| compound | symmetry | system | theory | result |
|---|---|---|---|---|
| KF·2H2O | Pmc21 | - | r2SCAN+rVV10 and r2SCAN | maximum e$_{33}$ over all directions 0.14 C/m2; maximum longitudinal piezoelectric strain constant 9.7 pC/N; largest piezoelectric shear constant d 16.0 pC/N; absolute hydrostatic piezoelectric constant d$_{h}$ 1.1 pC/N; longitudinal g$_{max}$ 228 mV m/N; highest electromechanical coupling constant K² (thickness mode) 1.4 % |
| 4H-SiC | - | inner-shell 1s electrons of C atoms, reference: graphite, in space group 194 | DFT (r2SCAN) | core-level-to-VBM binding energy difference 281.61 eV; ΔBE -2.79 eV; initial-state BE shift -2.66 eV; BE shift due to core-hole screening -0.13 eV |
| Sc$_{3}$Ir$_{2}$PdSn$_{3}$ | No. 189 | - | DFT (r2SCAN) | plasma frequency along the a axis 1.4 eV; Drude plasma energy ħω_p in the c direction 3.5 eV |
| Al$_{5}$As$_{2}$PSe$_{3}$ | No. 25 | at T = 600 K | DFT (r2SCAN) | median mean free path of heat carriers 44 nm; median group velocity v$_{g}$ of the heat carriers 2.5 km s⁻¹; median relaxation time τ of the heat carriers 18 ps |